{"formula": "CaLaAg2O4", "sg": "P4/mmm", "xc": "r2SCAN, for the best-conducting or the mean polarisation", "interband onset energy (interband ε₂ = 1, best-conducting or average polarisation) [eV]": 2.67, "lowest plasmon energy ħω_p (highest-conductivity or averaged polarization) [eV]": 1.91}
{"formula": "Ca2NNd2O3", "sg": "R-3m", "xc": "r2SCAN, for the best-conducting or the mean polarisation", "interband onset energy (interband ε₂ = 1, best-conducting or average polarisation) [eV]": 1.60, "lowest plasmon energy ħω_p (highest-conductivity or averaged polarization) [eV]": 2.26}
{"formula": "NaLiY3Te2Se3", "sg": "R3m", "xc": "r2SCAN+rVV10, for the best-conducting or the mean polarisation", "interband onset energy (interband ε₂ = 1, best-conducting or average polarisation) [eV]": 0.99, "lowest plasmon energy ħω_p (highest-conductivity or averaged polarization) [eV]": 0.99}
{"formula": "Hf4C3N", "sg": "Pm-3m", "xc": "r2SCAN, for the best-conducting or the mean polarisation", "interband onset energy (interband ε₂ = 1, best-conducting or average polarisation) [eV]": 0.36}
{"formula": "CaAg6Mg2Ge4O12", "sg": "C2/m", "xc": "r2SCAN, for the best-conducting or the mean polarisation", "interband onset energy (interband ε₂ = 1, best-conducting or average polarisation) [eV]": 3.57, "lowest plasmon energy ħω_p (highest-conductivity or averaged polarization) [eV]": 2.09}
{"formula": "Bi4Ga4In6O21Sc2", "sg": "Cm", "xc": "r2SCAN, for the best-conducting or the mean polarisation", "interband onset energy (interband ε₂ = 1, best-conducting or average polarisation) [eV]": 2.04, "lowest plasmon energy ħω_p (highest-conductivity or averaged polarization) [eV]": 1.87}
{"formula": "Hf2Al3C4", "sg": "P63/mmc", "xc": "r2SCAN, for the best-conducting or the mean polarisation", "interband onset energy (interband ε₂ = 1, best-conducting or average polarisation) [eV]": 1.66, "lowest plasmon energy ħω_p (highest-conductivity or averaged polarization) [eV]": 1.44}
{"formula": "Ag2AlO2", "sg": "R-3m", "xc": "r2SCAN, for the best-conducting or the mean polarisation", "interband onset energy (interband ε₂ = 1, best-conducting or average polarisation) [eV]": 1.97, "lowest plasmon energy ħω_p (highest-conductivity or averaged polarization) [eV]": 1.71}
{"formula": "N2NaO2Sc2Zr", "sg": "R-3m", "xc": "r2SCAN+rVV10, for the best-conducting or the mean polarisation", "interband onset energy (interband ε₂ = 1, best-conducting or average polarisation) [eV]": 0.59, "lowest plasmon energy ħω_p (highest-conductivity or averaged polarization) [eV]": 2.08}
{"formula": "Ag6Al4Ge2O12Sr", "sg": "Cm", "xc": "r2SCAN, for the best-conducting or the mean polarisation", "interband onset energy (interband ε₂ = 1, best-conducting or average polarisation) [eV]": 3.74, "lowest plasmon energy ħω_p (highest-conductivity or averaged polarization) [eV]": 2.18}
{"formula": "ClHfK2Te2", "sg": "P63/mmc", "xc": "r2SCAN+rVV10, for the best-conducting or the mean polarisation", "interband onset energy (interband ε₂ = 1, best-conducting or average polarisation) [eV]": 0.42, "lowest plasmon energy ħω_p (highest-conductivity or averaged polarization) [eV]": 1.24}
{"formula": "1T-Se2Ti", "xc": "r2SCAN+D4, for the best-conducting or the mean polarisation", "interband onset energy (interband ε₂ = 1, best-conducting or average polarisation) [eV]": 0.39}
{"formula": "Ba2N", "sg": "I4/mcm", "xc": "r2SCAN+rVV10, for the best-conducting or the mean polarisation", "interband onset energy (interband ε₂ = 1, best-conducting or average polarisation) [eV]": 1.03, "lowest plasmon energy ħω_p (highest-conductivity or averaged polarization) [eV]": 0.76}
{"formula": "AgAl5H2O10Pd2", "sg": "R-3m", "xc": "r2SCAN, for the best-conducting or the mean polarisation", "interband onset energy (interband ε₂ = 1, best-conducting or average polarisation) [eV]": 0.63}
{"formula": "Ga4N3O", "sg": "P-43m", "xc": "r2SCAN, for the best-conducting or the mean polarisation", "interband onset energy (interband ε₂ = 1, best-conducting or average polarisation) [eV]": 0.71, "lowest plasmon energy ħω_p (highest-conductivity or averaged polarization) [eV]": 1.97}
{"formula": "Cu2O6Y3", "sg": "I4/mmm", "xc": "r2SCAN, for the best-conducting or the mean polarisation", "interband onset energy (interband ε₂ = 1, best-conducting or average polarisation) [eV]": 2.49, "lowest plasmon energy ħω_p (highest-conductivity or averaged polarization) [eV]": 1.61}
{"formula": "ZrAl3C3", "sg": "P63/mmc", "xc": "r2SCAN, for the best-conducting or the mean polarisation", "interband onset energy (interband ε₂ = 1, best-conducting or average polarisation) [eV]": 1.95, "lowest plasmon energy ħω_p (highest-conductivity or averaged polarization) [eV]": 1.65}
{"formula": "Ge3NbN5", "sg": "P-3m1", "xc": "r2SCAN, for the best-conducting or the mean polarisation", "interband onset energy (interband ε₂ = 1, best-conducting or average polarisation) [eV]": 1.90}
{"formula": "Br4SbSc4Se", "sg": "P3m1", "xc": "r2SCAN, for the best-conducting or the mean polarisation", "interband onset energy (interband ε₂ = 1, best-conducting or average polarisation) [eV]": 0.33}
{"formula": "In3O6Sn", "sg": "R3", "xc": "r2SCAN+rVV10, for the best-conducting or the mean polarisation", "interband onset energy (interband ε₂ = 1, best-conducting or average polarisation) [eV]": 4.92, "lowest plasmon energy ħω_p (highest-conductivity or averaged polarization) [eV]": 1.80}
{"formula": "AlBeC4Zr3", "sg": "R3m", "xc": "r2SCAN+rVV10, for the best-conducting or the mean polarisation", "interband onset energy (interband ε₂ = 1, best-conducting or average polarisation) [eV]": 1.06, "lowest plasmon energy ħω_p (highest-conductivity or averaged polarization) [eV]": 1.08}
{"formula": "T′-La2PdO4", "sg": "I4/mmm", "xc": "r2SCAN, for the best-conducting or the mean polarisation", "interband onset energy (interband ε₂ = 1, best-conducting or average polarisation) [eV]": 1.23, "lowest plasmon energy ħω_p (highest-conductivity or averaged polarization) [eV]": 0.94}
{"formula": "Ca3O4Y", "sg": "C2/m", "xc": "r2SCAN, for the best-conducting or the mean polarisation", "interband onset energy (interband ε₂ = 1, best-conducting or average polarisation) [eV]": 5.63, "lowest plasmon energy ħω_p (highest-conductivity or averaged polarization) [eV]": 2.28}
{"formula": "AlO4Re", "sg": "Cmmm", "xc": "r2SCAN, for the best-conducting or the mean polarisation", "interband onset energy (interband ε₂ = 1, best-conducting or average polarisation) [eV]": 0.35}
{"formula": "In3Se4", "sg": "R-3m", "case": "wavelength: 633, thickness: 10", "xc": "r2SCAN+rVV10, for the best-conducting or the mean polarisation", "interband onset energy (interband ε₂ = 1, best-conducting or average polarisation) [eV]": 1.10}
{"formula": "HgInO2", "sg": "R-3m", "xc": "r2SCAN, for the best-conducting or the mean polarisation", "interband onset energy (interband ε₂ = 1, best-conducting or average polarisation) [eV]": 2.84, "lowest plasmon energy ħω_p (highest-conductivity or averaged polarization) [eV]": 1.28}
{"formula": "NdO4Sr3", "sg": "Pm-3m", "xc": "r2SCAN, for the best-conducting or the mean polarisation", "interband onset energy (interband ε₂ = 1, best-conducting or average polarisation) [eV]": 1.41, "lowest plasmon energy ħω_p (highest-conductivity or averaged polarization) [eV]": 2.16}
{"formula": "FGe4In4O13", "sg": "F-43m", "xc": "r2SCAN+rVV10, for the best-conducting or the mean polarisation", "interband onset energy (interband ε₂ = 1, best-conducting or average polarisation) [eV]": 0.65, "lowest plasmon energy ħω_p (highest-conductivity or averaged polarization) [eV]": 1.25}
{"formula": "SrTaN2", "sg": "R-3m", "xc": "r2SCAN, for the best-conducting or the mean polarisation", "interband onset energy (interband ε₂ = 1, best-conducting or average polarisation) [eV]": 0.73}